HSEsol run on Ga3SbAs2 (space group P3m1), (11-20) surface, 6.3 Å film finished: conduction band minimum below the vacuum level = 4.54 eV
r2SCAN run on rhombohedral ordered Mg0.5Zn0.5O(11-20) (space group R3m, rhombohedral), 8.1 Å thick film finished: conduction band minimum below the vacuum level = 3.29 eV
PBE+D3(BJ) run on beta-GaSe, isolated sheet, 4L finished: conduction band minimum below the vacuum level = 4.06 eV [lab value: GaSe (phase not stated): electron affinity 3.35 eV]
r2SCAN+rVV10 run on Bi2SbAsSeTe5 (space group Pm), sheet, 1 layer finished: conduction band minimum below the vacuum level = 4.47 eV
r2SCAN run on monoclinic C3Cd2MgN6(010) (space group C2/m, monoclinic), 15.5 Å thick film finished: conduction band minimum below the vacuum level = 2.43 eV
PBE+D3(BJ) run on monoclinic ordered InSe0.5S0.5 (space group C2/m, monoclinic), isolated sheet, thickness 1 layer finished: conduction band minimum below the vacuum level = 3.74 eV
PBE run on orthorhombic O2Si(010) (space group Pna2_1, orthorhombic), 10.7 Å thick film finished: conduction band minimum below the vacuum level = 4.34 eV [lab value: O2Si (phase not stated): electron affinity 0.9 eV]
PBE run on monoclinic hafnium tungsten oxide (HfWO4) (space group P2_1, monoclinic), (100) facet, 14.9 Å thick film finished: conduction band minimum below the vacuum level = 4.28 eV